Q: What does DFT-r2SCAN give for a Zn atom (bonded to 4 O; 3.67 Å from the defect) at an O vacancy (charge +2; the missing O was bonded to 2 In and 2 Zn; nearest metals Zn at 2.2 Å, In at 2.4 Å, In at 2.4 Å, Ga at 3.0 Å and Zn at 3.5 Å) in InGaZnO<sub>4</sub> in the amorphous phase (remark: not checked against measurements; a learned potential made the glass; includes a lasting rearrangement of the glass; without the cell's charged background, about 0.2 eV higher per unit of positive charge; with the core hole its sign may differ)?
A: The initial-state Zn 1s core-level binding energy shift relative to the Zn average in the defect-free film is -0.28 eV and the initial-state zinc 1s core-electron binding energy minus that of the same atom without the defect is -0.15 eV.